Q: What does r2SCAN+D4 give for the (001) surface plane of YbTe [Fm-3m] (t_film = 12.5 Å) (remark: doubtful: it includes the strain energy of another functional's geometry)?
A: The surface formation energy is 0.49 J/m^2.

Task: estimate the DFT-PBEsol result for the (11-20) surface plane of TiP-type HfAs [P63/mmc] (t_film = 3.8 Å).
Answer: surface formation energy 1.22 J/m^2

Task: estimate the DFT (LDA) result for the (11-20) surface plane of Na6SiTe [P-6m2] (t_film = 13.3 Å) (remark: doubtful: it includes the strain energy of another functional's geometry).
Answer: surface formation energy 0.33 J/m^2

Q: What does SevenNet-l3i5 (machine-learned potential) give for the (010) surface plane of HfSnO4 [P21/c] (t_film = 7.2 Å)?
A: The surface formation energy is 1.21 J/m^2.

As measured, Au (fcc, Fm-3m) has a mean surface energy of 1.4 J/m² (solid surface tension).
Q: What does PW91 give for the (110) surface of Au [Fm-3m] (13.0 Å film) (remark: doubtful: it includes the strain energy of another functional's geometry)?
A: The surface formation energy is 0.88 J/m^2.

As measured, Fe (phase not stated) has a mean surface energy of 2 J/m² (at elevated temperature).
Q: What does DFT (LDA) give for the (110) surface plane of Fe [Fm-3m] (t_film = 6.0 Å) (remark: doubtful: it includes the strain energy of another functional's geometry)?
A: The surface formation energy is 3.88 J/m^2.

Task: estimate the MACE-MPA-0 (machine-learned potential) result for the (100) surface plane of CaMn2Ge2 [I4/mmm] (t_film = 3.9 Å).
Answer: surface formation energy 1.27 J/m^2

Task: estimate the DFT-PBE result for the (11-20) surface plane of PbGe2C [P-6m2] (t_film = 5.9 Å).
Answer: surface formation energy 0.44 J/m^2

Task: estimate the PET-OMat-S (machine-learned potential) result for the (100) surface plane of rutile CrO2 (t_film = 4.4 Å).
Answer: surface formation energy 1.20 J/m^2

Q: What does DFT (LDA) give for the (110) surface plane of β-NiAl (t_film = 10.1 Å) (remark: doubtful: it includes the strain energy of another functional's geometry)?
A: The surface formation energy is 2.01 J/m^2.

Task: estimate the DFT-PBEsol result for the (100) surface plane of Hf4AgCu [C2/m] (t_film = 5.7 Å).
Answer: surface formation energy 2.83 J/m^2

Task: estimate the DFT-PBE result for the (11-20) surface plane of MgGeN2 [P3m1] (t_film = 9.6 Å) (remark: doubtful: it includes the strain energy of another functional's geometry).
Answer: surface formation energy 1.01 J/m^2